Computed values

hydroxylated α-Al2O3(0001), with 15.3 bridging OH per nm², reaction O-AlMe2* + O3 → O-AlMe(OOOMe)* (oxidant's insertion; following O-H* + AlMe3 → O-AlMe2* + CH4; the grafted Al is bonded to one O and one OH of the surface), 1.37 nm² cell by rev-vdW-DF2//r²SCAN+rVV10 (remark: not checked against measurements; its electronic state is in doubt; the surface has already gained unpaired spins) => adsorption energy before reaction (negative if bound) -1.12 eV
wurtzite Al0.75Sc0.25N alloyed with Si at 2.08% of the metal sites and C at 2.08% of the non-metal sites, zero stress, one Al35Sc12SiCN47 special quasirandom structure (SQS) by r²SCAN+rVV10 (remark: this method missed its lab check) => optical permittivity perpendicular to c 4.84, optical permittivity along c 5.09
aqueous-phase oxidation of SiH3-SnH3 (a cluster representing SiGeSn) at the Si-Sn bond by the HO2⁻ ion, 3 more waters included explicitly, 1 mol dm⁻³ etchant, oxidation proceeds stepwise by DLPNO-CCSD(T)/CBS//B3LYP-D4 plus ωB97M-V/SMD solvation (remark: this method missed its lab check; the change with temperature is unreliable) => log10 of the Eyring rate per bond in s⁻¹ (80 °C, 1 mol/L of etchant) 6.3
amorphous InGaZnO4 cooled from the melt at 3 K/ps, O atom (neighbours Ga at 1.81 Å (which has 4 O), Zn at 2.01 Å (4 O), In at 2.13 Å (5 O); 2.88 Å from the defect) at an O vacancy (charge 0; the missing O was bonded to 1 In and 2 Ga; nearest metals Ga at 1.5 Å, Ga at 1.7 Å, In at 2.4 Å, In at 3.2 Å and Ga at 3.6 Å), smeared by 1 eV, energy axis anchored to the peak position measured for ZnO by LAK with a full core hole on r²SCAN geometries (remark: such values missed their lab check; a learned potential made the glass) => onset of the O K-edge absorption (where the cross-section reaches 0.25 Mb) 531.86 eV, centroid of the O K-edge absorption (over 528 to 548 eV) 538.49 eV, peak energy of the O K-edge absorption (1st of 3 peaks) 534.1 eV, peak energy of the O K-edge absorption (2nd of 3 peaks) 537.9 eV, peak energy of the O K-edge absorption (3rd of 3 peaks) 546.1 eV
hydroxylated monoclinic HfO2(-111) surface (2.3 terminal OH/nm², 2.3 bridging OH/nm²), surface O atom (bonded to Hf, and to Hf of the adsorbate; accepting an H bond from O; level with the adsorbate-free surface's top heavy atom) beside the adsorbed product of the step O-H* + HfCp2Cl2 → O-Hf(C5H5)2Cl* + HCl, θ = 0.76 nm⁻² by r²SCAN+rVV10 (remark: the product may have lower forms) => bond length O-Hf 2.02 Å, bond length O-Hf (to the adsorbate) 1.92 Å, hydrogen-bond length from H to its acceptor (accepted from O) 1.90 Å
intermediate complex in the ligand exchange ZrCl4 + AlI3 → ZrCl3I + AlClI2 in the gas phase, singlet, both breaking and forming bonds present by PW6B95-D3(BJ)//ωB97X-D3(BJ) (remark: not checked against measurements) => enthalpy at 298 K relative to the separated reactants -77.7 kJ/mol
the gas-phase ion-pair formation e⁻ + HCN → CN⁻ + H⁺ + e⁻, parent molecule: hydrogen cyanide by CCSD(T)//ωB97X-D3(BJ) (remark: not checked against measurements) => thermochemical threshold energy at 0 K 15.13 eV
gas-phase dissociative ionization e⁻ + InMe(OH)2 → InMe(OH)⁺ + OH + 2 e⁻ by PBE0-D3(BJ)//ωB97X-D3(BJ) (remark: not checked against measurements) => thermochemical threshold energy at 0 K 10.24 eV
an isolated pair of neutral K and Hf atoms, lowest electronic state found, spin-unrestricted by scalar-relativistic ωB97M-V (remark: unlike r2SCAN's) => net number of unpaired spins (0.4 Å apart) 1, net number of unpaired spins (0.8 Å apart) 3
ordered Si0.5Ge0.5 (space group F-43m), germanium recoil atom, T = 0 K, 144 atoms, CN = 4 (Si), initial velocity along [0.32 -0.48 1], 26° off the PKA→bonded neighbor vector, impact parameter b = 1.1 Å to Si 2.2 Å ahead by r²SCAN molecular dynamics (remark: not checked against measurements; from the kinematics of one head-on collision with a free atom) => minimum H ion energy to give the threshold recoil (for any lasting damage) 304 eV, minimum He ion energy to give the threshold recoil (for any lasting damage) 82.8 eV, minimum B ion energy to give the threshold recoil (for any lasting damage) 36.4 eV, minimum F ion energy to give the threshold recoil (for any lasting damage) 24.9 eV, minimum Ar ion energy to give the threshold recoil (for any lasting damage) 17.9 eV, minimum As ion energy to give the threshold recoil (for any lasting damage) 16.4 eV
an adlayer of CH3O on Cu(111), 0.9 nm² cell by rev-vdW-DF2 (remark: a forced packing, past saturation) => work function (12.2 per nm²) 4.57 eV, mean Bader charge per adsorbate (12.2 per nm²) -0.55 e
O atom in an interstitial site of the asymmetric 77° (9 -5 -4 -3)/(-3 8 -5 -7) GB in hcp Ru, number 73 of 116 candidate sites, most stable first, ranked by a machine-learned force field, solute areal density 1.09 nm⁻² by r²SCAN => shortest O-Ru distance 1.91 Å, Bader charge of the O solute -0.98 e, Voronoi volume of the O solute 10.0 Å³
adsorbate-free W(110) surface, ordered monolayer of the thiol C4H10S (R-SH → RS* + ½ H2, R = butyl), 4.72 molecules per square nanometre, with 1 in the computational cell by r²SCAN+rVV10 on rev-vdW-DF2 geometries (remark: not checked against measurements) => reaction energy per molecule (from the uncoated surface and the gas, negative if favourable) -2.80 eV, work function of the uncoated surface 5.02 eV
P21/c monoclinic phase of Hf0.5Zr0.5O2 with Sn dopants occupying 6.25% of cation sites, zero stress, one Hf15Zr15Sn2O64 special quasirandom structure (SQS) by r²SCAN+rVV10 (remark: not checked against measurements) => energy relative to the polar Pca21 phase -34.3 meV per formula unit
gaseous SiF4(NH2Me) by PBE0-D3(BJ) => Si-F distance (centre to ligand) 1.601 Å, Si-N distance (centre to ligand) 2.049 Å, intrinsic atomic orbital charge on the central Si 2.03 e, Bader charge on the central Si 3.33 e
Si–N bond cleavage in the silicon nitride cluster model Si(NH2)2(OH)-NHSiH3 by HF with H3PO4 in aqueous solution, 3 extra explicit H2O, [preassociated etchant] = 1 M, associative mechanism by ωB97M-V/C-PCM//B3LYP-D4 (remark: this method missed its lab check; the change with temperature is unreliable; the vibrations don't confirm a saddle; probably overstates the barrier, as another protonated group would leave first; ωB97M-V's Si-N barriers are far below those from measured etch rates) => log10 of the Eyring rate per bond in s⁻¹ (80 °C, 1 mol/L of preassociated etchant) 0.8, log10 of the Eyring rate per bond in s⁻¹ (160 °C, 1 mol/L of preassociated etchant) 3.0
the reaction AlFI* → AlF* + I* on Al-terminated γ-TiAl(110) by optB88-vdW//rev-vdW-DF2 (remark: this method puts whole depositions too far uphill) => reaction energy (each species adsorbed separately) 0.29 eV
Pca2₁ Hf0.5Zr0.5O2 with 3.12% Zn on cation sites, compensated by vacancies on 1.56% of O sites, Zr16Hf15ZnO63 SQS (one configuration), (111) film, in-plane strain 0% biaxial, single domain, long axis labelled 1, polarization axis labelled 3 with its sense taken from the fluorite parent by LDA (remark: not checked against measurements) => piezoelectric constant e33 -1.54 C/m², piezoelectric constant e31 -1.19 C/m², piezoelectric constant e32 -1.56 C/m², piezoelectric constant e15 -0.15 C/m², piezoelectric constant e24 0.70 C/m²
CHCCHC* dissociation to 2 CHC* on Ir(211) by optB88-vdW//rev-vdW-DF2 (remark: the same calculation in rev-vdW-DF2 missed its lab check) => activation barrier from the adsorbed reactant 1.40 eV
free-standing (-111) slab of monoclinic (P21/c) Hf0.5Zr0.5O2 with 5 cation layers, cations ordered in alternating Hf and Zr planes, 1 HCl per surface, in-plane cell area 44 Å² by one-shot HSE06 on r²SCAN+rVV10 orbitals and geometries (remark: not checked against measurements; sensitive to the arrangement of H) => change in ionisation energy from the bare film (from the bulk band edge, mean of both faces) 0.16 eV
Co(0001) (clean surface), reaction AcOH → OAc* + H* (by O-H scission; AcOH = acetic acid), 0.84 nm² periodic slab model by optB88-vdW//r²SCAN+rVV10 (remark: not checked against measurements) => reaction energy (from the separated reactants to the adsorbed products, with the surface annealed) -1.46 eV
otherwise clean Si(001)-2×1 with an in-plane strain of −1.5%, reaction BH2* → BH* + H* (decomposition of an adsorbed fragment; the group's H moves to a surface Si atom that is three or more bonds from its site, and its B atom bonds to a surface Si atom that is two bonds from its site) at the two atoms of one dimer (Si-BH2 and Si-H), 2.29 nm² simulation cell by HSE06-D3(BJ)//r²SCAN+rVV10 (remark: r2SCAN+rVV10 missed its lab check on barriers; a lower path may exist; a state with two lone dangling bonds may have a lower, spin-polarized form; the surface rearranged as it relaxed) => activation barrier (from the start of the path) 2.04 eV, reverse barrier 2.42 eV
adsorbed NiF on Si-terminated NiSi2(111) by optB88-vdW//rev-vdW-DF2 (remark: the same calculation in rev-vdW-DF2 missed its lab check) => formation energy (against Ni(s), HF(g) and H2(g)) -0.25 eV
aqueous [Ti(C8H5O4)(OH)3(H2O)2], octahedral, singlet, ligand bound by 1 carboxyl O, protonated at carboxyl O; ligand, in any protonation state: phthalate by ωB97M-V/SMD//B3LYP-D4 with 12 explicit outer waters => total intrinsic atomic orbital charge on the outer waters 0.11 e